Computed values

AlN, Mo at the Al position | DFT-HSE06 | zero-phonon transition energy for hole capture by the q = 0 defect 3.76 eV | dFC (hole capture, initial charge state 0) 0.75 eV | avg. phonon energy (h⁺ capture at q = 0) 88 meV | lower bound on the Huang–Rhys factor S for hole capture in charge state 0 8.5 | classical nonradiative hole-trapping barrier (defect charge 0 before capture) 3.01 eV | PL band maximum ħω_max for radiative capture of a VBM hole in charge state 0 3.01 eV
HfZrO₄ (Cmmm), Pb at the Hf position | r2SCAN with HSE06 band edges | zero-phonon transition energy for electron capture by the q = -1 defect 2.69 eV | relaxation energy for electron capture in charge state -1 1.01 eV | mean phonon energy Eph for capture of an electron by the -1 charge state 72 meV | lower bound on the Huang–Rhys factor S for electron capture in charge state -1 14.0 | classical energy barrier to non-radiative electron capture by the defect in charge state -1 0.71 eV | free-to-bound emission linewidth at 300 K (electron capture in charge state -1) 0.67 eV
cubic Sc₂O₃ (Ia3̄), Mg interstitial defect | r2SCAN with HSE06 band edges (remark: a lower state may be missing; the carriers may be the host's own) | zero-phonon transition energy for hole capture by the q = +1 defect 4.64 eV | dFC (hole capture, initial charge state +1) 1.03 eV | avg. phonon energy (h⁺ capture at q = +1) 62 meV | lower bound on the Huang–Rhys factor S for hole capture in charge state +1 16.6 | classical nonradiative hole-trapping barrier (defect charge +1 before capture) 3.16 eV | emission FWHM at 300 K for hole capture in charge state +1 0.65 eV
3R-MoS2 (R3m), Cl on S's site, on the 3a site with 3 Mo neighbours at a mean 2.40 Å | DFT-HSE06 (remark: this method missed its lab check on levels) | zero-phonon transition energy for hole capture by the q = 0 defect 0.85 eV
3C-SiC (F4̄3m), Cd at the C position | DFT-HSE06 (remark: a lower state may be missing) | zero-phonon transition energy for electron capture by the q = +3 defect 1.17 eV | relaxation energy for electron capture in charge state +3 0.18 eV | mean phonon energy Eph for capture of an electron by the +3 charge state 82 meV | classical energy barrier to non-radiative electron capture by the defect in charge state +3 1.39 eV | emission peak energy for radiative electron capture in charge state +3 1.00 eV | free-to-bound emission linewidth at 300 K (electron capture in charge state +3) 0.30 eV
baddeleyite-type HfO₂, Ni interstitial defect | r2SCAN with HSE06 band edges (remark: a lower state may be missing) | zero-phonon transition energy for electron capture by the q = +2 defect 2.98 eV | relaxation energy for electron capture in charge state +2 1.16 eV | mean phonon energy Eph for capture of an electron by the +2 charge state 70 meV | lower bound on the Huang–Rhys factor S for electron capture in charge state +2 16.6 | classical energy barrier to non-radiative electron capture by the defect in charge state +2 0.71 eV | free-to-bound emission linewidth at 300 K (electron capture in charge state +2) 0.72 eV
cubic diamond (C), Ru interstitial defect | r2SCAN with HSE06 band edges (remark: a lower state may be missing; not converged with the cell's size) | zero-phonon transition energy for electron capture by the q = +1 defect 2.84 eV | relaxation energy for electron capture in charge state +1 0.12 eV | mean phonon energy Eph for capture of an electron by the +1 charge state 101 meV | lower bound on the Huang–Rhys factor S for electron capture in charge state +1 1.1 | classical energy barrier to non-radiative electron capture by the defect in charge state +1 16.12 eV | free-to-bound emission linewidth at 300 K (electron capture in charge state +1) 0.26 eV
ZnTe, Fe at the Zn position | r2SCAN+rVV10 with HSE06 band edges (remark: this method missed its lab check on levels) | zero-phonon transition energy for hole capture by the q = -1 defect 1.52 eV | dFC (hole capture, initial charge state -1) 0.13 eV | emission FWHM at 300 K for hole capture in charge state -1 0.19 eV
ScAl₇N₈ (Cm), Be at the Sc position, ordered phase of the alloy | r2SCAN with HSE06 band edges + a polaron self-interaction correction (remark: this method missed its lab check on levels) | zero-phonon transition energy for electron capture by the q = 0 defect 3.82 eV | relaxation energy for electron capture in charge state 0 1.05 eV | mean phonon energy Eph for capture of an electron by the 0 charge state 64 meV | lower bound on the Huang–Rhys factor S for electron capture in charge state 0 16.4 | classical energy barrier to non-radiative electron capture by the defect in charge state 0 1.83 eV | free-to-bound emission linewidth at 300 K (electron capture in charge state 0) 0.66 eV
C-type Y₂O₃, Mo interstitial defect | DFT-HSE06 (remark: a lower state may be missing; this method missed its lab check on levels) | zero-phonon transition energy for hole capture by the q = +2 defect 2.95 eV | dFC (hole capture, initial charge state +2) 0.97 eV | avg. phonon energy (h⁺ capture at q = +2) 60 meV | lower bound on the Huang–Rhys factor S for hole capture in charge state +2 16.2 | classical nonradiative hole-trapping barrier (defect charge +2 before capture) 1.02 eV | PL band maximum ħω_max for radiative capture of a VBM hole in charge state +2 1.99 eV
InAl₇N₈ (Cm), Si at the N position, ordered-alloy cell, site 2a, Al coordination number 4, mean interatomic distance to these Al atoms 1.94 Å | DFT-HSE06 (remark: not checked against measurements) | zero-phonon transition energy for hole capture by the q = -1 defect 2.62 eV | dFC (hole capture, initial charge state -1) 0.62 eV | avg. phonon energy (h⁺ capture at q = -1) 74 meV | lower bound on the Huang–Rhys factor S for hole capture in charge state -1 8.4 | classical nonradiative hole-trapping barrier (defect charge -1 before capture) 1.62 eV | PL band maximum ħω_max for radiative capture of a VBM hole in charge state -1 2.00 eV
zinc-blende BN, Y at the B position | DD-RSH-CAM (remark: not converged with the cell's size) | zero-phonon transition energy for electron capture by the q = +1 defect 5.82 eV | relaxation energy for electron capture in charge state +1 0.78 eV | mean phonon energy Eph for capture of an electron by the +1 charge state 113 meV | lower bound on the Huang–Rhys factor S for electron capture in charge state +1 6.9 | classical energy barrier to non-radiative electron capture by the defect in charge state +1 8.08 eV | emission peak energy for radiative electron capture in charge state +1 5.04 eV
MgAl₂O₄ spinel (Fd3̄m), C at the Al position | r2SCAN with HSE06 band edges (remark: this method missed its lab check on levels) | zero-phonon transition energy for hole capture by the q = 0 defect 4.02 eV | dFC (hole capture, initial charge state 0) 1.97 eV | avg. phonon energy (h⁺ capture at q = 0) 74 meV | lower bound on the Huang–Rhys factor S for hole capture in charge state 0 26.7 | classical nonradiative hole-trapping barrier (defect charge 0 before capture) 0.53 eV | emission FWHM at 300 K for hole capture in charge state 0 0.95 eV
ZnInGaO₄ (R3m), W at the Zn position | DFT-HSE06 | zero-phonon transition energy for hole capture by the q = +3 defect 2.20 eV | dFC (hole capture, initial charge state +3) 1.22 eV | avg. phonon energy (h⁺ capture at q = +3) 77 meV | lower bound on the Huang–Rhys factor S for hole capture in charge state +3 15.8 | classical nonradiative hole-trapping barrier (defect charge +3 before capture) 0.20 eV | PL band maximum ħω_max for radiative capture of a VBM hole in charge state +3 0.98 eV
In₃AlAs₄ (P4̄3m), Co interstitial defect, ordered phase of the alloy | r2SCAN+rVV10 with HSE06 band edges (remark: a lower state may be missing; a charge may not be stable) | zero-phonon transition energy for electron capture by the q = +2 defect 0.84 eV
anatase TiO₂ (I4₁/amd), Ag interstitial defect | r2SCAN with HSE06 band edges (remark: a lower state may be missing) | zero-phonon transition energy for electron capture by the q = +3 defect 1.95 eV | relaxation energy for electron capture in charge state +3 1.02 eV | mean phonon energy Eph for capture of an electron by the +3 charge state 69 meV | lower bound on the Huang–Rhys factor S for electron capture in charge state +3 14.8 | classical energy barrier to non-radiative electron capture by the defect in charge state +3 0.21 eV | free-to-bound emission linewidth at 300 K (electron capture in charge state +3) 0.67 eV
wurtzite BeO (P63mc), Ni on Be's site | DFT-HSE06 (remark: this method missed its lab check on levels) | zero-phonon transition energy for hole capture by the q = -1 defect 5.63 eV | dFC (hole capture, initial charge state -1) 1.03 eV | avg. phonon energy (h⁺ capture at q = -1) 111 meV | lower bound on the Huang–Rhys factor S for hole capture in charge state -1 9.3 | classical nonradiative hole-trapping barrier (defect charge -1 before capture) 5.12 eV | PL band maximum ħω_max for radiative capture of a VBM hole in charge state -1 4.60 eV
c-BP, Ta interstitial defect | DD-RSH-CAM (remark: a lower state may be missing; this method missed its lab check on levels) | zero-phonon transition energy for hole capture by the q = 0 defect 1.14 eV | dFC (hole capture, initial charge state 0) 0.08 eV | PL band maximum ħω_max for radiative capture of a VBM hole in charge state 0 1.06 eV | emission FWHM at 300 K for hole capture in charge state 0 0.15 eV
α-Si₃N₄, O at the N position, Wyckoff position 6c, coordinated by 3 Si at an average distance of 1.73 Å | r2SCAN with HSE06 band edges (remark: this method missed its lab check on levels) | zero-phonon transition energy for hole capture by the q = -1 defect 3.91 eV | dFC (hole capture, initial charge state -1) 1.37 eV | avg. phonon energy (h⁺ capture at q = -1) 83 meV | lower bound on the Huang–Rhys factor S for hole capture in charge state -1 16.5 | classical nonradiative hole-trapping barrier (defect charge -1 before capture) 1.18 eV | emission FWHM at 300 K for hole capture in charge state -1 0.82 eV
zinc-blende GeSi (F-43m), O on Ge's site | DFT-HSE06 (remark: a less sure level) | zero-phonon transition energy for hole capture by the q = -1 defect 0.57 eV | dFC (hole capture, initial charge state -1) 0.20 eV | avg. phonon energy (h⁺ capture at q = -1) 29 meV | lower bound on the Huang–Rhys factor S for hole capture in charge state -1 6.9 | classical nonradiative hole-trapping barrier (defect charge -1 before capture) 0.17 eV | PL band maximum ħω_max for radiative capture of a VBM hole in charge state -1 0.37 eV
B-Ta₂O₅, W at the Ta position | r2SCAN with HSE06 band edges | zero-phonon transition energy for hole capture by the q = 0 defect 3.64 eV | dFC (hole capture, initial charge state 0) 0.82 eV | avg. phonon energy (h⁺ capture at q = 0) 89 meV | lower bound on the Huang–Rhys factor S for hole capture in charge state 0 9.1 | classical nonradiative hole-trapping barrier (defect charge 0 before capture) 2.43 eV | emission FWHM at 300 K for hole capture in charge state 0 0.66 eV
alpha-Ga2O3 (R-3c), interstitial Ti | DFT-HSE06 (remark: a lower state may be missing; the guest may have taken a host atom's site; a charge may not be stable; this method missed its lab check on levels) | zero-phonon transition energy for hole capture by the q = +3 defect 3.48 eV | dFC (hole capture, initial charge state +3) 1.90 eV | PL band maximum ħω_max for radiative capture of a VBM hole in charge state +3 1.59 eV | emission FWHM at 300 K for hole capture in charge state +3 0.85 eV
rhombohedral LiNbO₃ (R3c), Cr at the Nb position | DD-RSH-CAM (remark: a charge may not be stable; this method missed its lab check on levels) | zero-phonon transition energy for electron capture by the q = -1 defect 4.12 eV | relaxation energy for electron capture in charge state -1 1.66 eV | mean phonon energy Eph for capture of an electron by the -1 charge state 90 meV | lower bound on the Huang–Rhys factor S for electron capture in charge state -1 18.4 | classical energy barrier to non-radiative electron capture by the defect in charge state -1 0.92 eV | emission peak energy for radiative electron capture in charge state -1 2.46 eV
AlAs, Zn interstitial defect | DD-RSH-CAM (remark: a lower state may be missing; a charge may not be stable; this method missed its lab check on levels) | zero-phonon transition energy for hole capture by the q = +1 defect 1.44 eV | dFC (hole capture, initial charge state +1) 0.60 eV | PL band maximum ħω_max for radiative capture of a VBM hole in charge state +1 0.85 eV | emission FWHM at 300 K for hole capture in charge state +1 0.42 eV